loss of one H atom from adsorbed RhHCl₂ to the Rh(111) surface, leaving RhCl₂* and H*
functional: rev-vdW-DF2
remark: this method puts whole depositions too far uphill
reaction energy (each species adsorbed separately): -0.14 eV

Si dangling bond (backed by three O) near the interface of SiO2 on Si(001) under 1.5% biaxial tension, 3.6 Å into the amorphous SiO2 from interface 2, total charge 0, reaction: Si• + H2 → Si-H + H
functional: HISS
remark: one path at one site in one model; the same calculation in HSE06 missed its lab check
forward barrier: 0.48 eV
reverse barrier: 0.24 eV
reaction energy (final less initial state): 0.24 eV

amorphous InGaZnO₄ generated with a cooling rate of 270 K/ps, Zn atom (bonded to 4 O; 2.77 Å from the defect) at an O vacancy holding one H (charge +1; as H on metal; the missing O was bonded to 1 Ga and 3 Zn; nearest metals Ga at 1.8 Å, Zn at 2.1 Å, Zn at 2.3 Å, Zn at 2.8 Å and Zn at 2.9 Å)
functional: HSE06 on r2SCAN geometries
remark: such values missed their lab check; a learned potential made the glass
quadrupole coupling C_Q of ⁶⁷Zn: 34.8 MHz

a-SiC:H with 42 at.% H (modeled as Si₄₀C₄₄H₆₀), reaction Si-CH3 + H2O → Si-OH + CH4 of one molecule with one Si-CH3 bond, single typical site: bond length 1.88 Å, Si under attack with 1 H and 3 C neighbors, departing C with 3 H and 1 Si neighbors at 109°, 111° and 115° to the bond
functional: rev-vdW-DF2 on r2SCAN+rVV10 geometries
remark: barely checked against measurements; the glass is a bond-switching model; probably about 0.2 eV too low, to judge by coupled cluster on molecules
transition-state energy (relative to the free gas and the empty glass): 2.37 eV
activation barrier (from the molecule's lowest state beside the bond): 2.24 eV